Calculated properties

Formula; Space group; Case; Method; Remark; Result; experiment
zinc-blende ZnS; F-43m; -; PBEsol; -; length of lattice vector a 5.358 Å; a = 5.409 Å (cubic)
Zn6P3BrCl2; P31m; -; PBEsol+D3(BJ); doubtful: the cell and its end members may not have kept one structure; enthalpy of mixing ΔH_mix from the P3m1 end members Zn2PBr and Zn2PCl 0.303 meV atom⁻¹; -
Pb7S6Se; C2/m; neutral point defect V_Pb (site 4 of 4), 28-atom cell; PBE; -; "theoretical largest Eg near the Fermi energy 0.770 eV; theoretical energy of the lowest unoccupied state relative to the highest occupied state 0.000 eV"; -
KAgGeF6; F-43m; neutral point defect V_K, 36-atom cell, from the pure elements; MACE-MPA-0 (machine-learned potential); -; formation energy E_f 4.5 eV; -